Formula & Theory & Remark & Computed insulator band gap [eV] \\
\hline
a-GeSiO4/GaN & dielectric-dependent PBE0 & a learned potential made the glass & 8.22 \\
amorphous P2Zr2O9 on 4H-SiC & dielectric-dependent PBE0 & a learned potential made the glass & 7.61 \\